r2SCAN+D4 run on MoTe2 [R32] finished: interlayer slip barrier per unit area = 0.14 meV/Å², energy barrier for interlayer sliding at the more resistant gap if two exist = 0.14 meV/Å²